Computed values

Formula & Symmetry & System & Theory & Remark & Result \\
\hline
AlPd$_2$Pr & Pnma & (101) surface & RPBE & on (101), with the saddle 0.37 eV below the gas & RPBE activation energy for H$_2$S dissociation from the gas phase 0.00 eV \\
Pt$_3$In$_2$(0001) slab & P6$_3$/mmc & - & RPBE & on (0001), next to Pt & RPBE activation energy for H$_2$S dissociation from the gas phase 0.42 eV; RPBE transition-state energy for H$_2$S dissociation 0.42 eV \\
L21 Co$_2$MnGa(110) slab & - & - & RPBE & on (110) & RPBE activation energy for H$_2$S dissociation from the gas phase 0.00 eV \\
Pd4Au3Zn & I4/mmm & (114) surface & RPBE & on (114), with the saddle 0.08 eV below the gas & RPBE activation energy for H$_2$S dissociation from the gas phase 0.00 eV \\
ZrPd$_4$Au$_4$(301) slab & I4/mmm & - & RPBE & on (301), with the saddle 0.38 eV below the gas & RPBE activation energy for H$_2$S dissociation from the gas phase 0.00 eV \\
TmNiB$_4$(211) slab & Pbam & - & RPBE & on (211), with the saddle 0.33 eV below the gas & RPBE activation energy for H$_2$S dissociation from the gas phase 0.00 eV \\